DFT results

Q: What does HSE06 give for the Ti_Hf–V_O center in o-HfO₂ [Pca2₁, #29] (charge -2, spin 1, on the O site with 4 Hf at a mean 2.18 Å, about C1 symmetry, nucleus: Hf with 6 O at 2.06 to 2.22 Å, 3.21 Å from the atom with the most spin) (remark: hardly checked against measurements for such a metal; the electron may be partly the host's own; the isotropic part lacks core polarization)?
A: The isotropic component of the ¹⁷⁷Hf hyperfine tensor is -6.96 MHz and the dipolar ¹⁷⁷Hf hyperfine coupling constant T (A∥ = a_iso + 2T) is 0.37 MHz.